Simulation summary

r2SCAN+rVV10 predicts that Mo4SSeTe6 (Cm, monoclinic) has a length of lattice vector a of 28.34 Å, a unit-cell parameter b of 3.463 Å and a c-axis length of 5.998 Å.

r2SCAN gives hcp Ba a length of lattice vector a of 4.510 Å, a c-axis length of 7.490 Å, a ρ of 3.456 g/cm³, an average distance from each atom to its closest neighbor of 4.510 Å and a minimum nearest-neighbour distance of 4.510 Å. Experiment gives Ba (bcc, Im-3m) a density of 3594 kg/m³, or 3.594 g/cm³.

r2SCAN predicts that CuPdSr2As4 (Amm2, orthorhombic) has a length of lattice vector a of 4.640 Å, a unit-cell parameter b of 4.462 Å, a c-axis length of 16.73 Å, a ρ of 6.186 g/cm³, an average distance from each atom to its closest neighbor of 2.679 Å and a minimum nearest-neighbour distance of 2.434 Å.

r2SCAN gives AlBAs2 (Cm, monoclinic) a length of lattice vector a of 12.87 Å, a unit-cell parameter b of 7.474 Å and a c-axis length of 6.408 Å.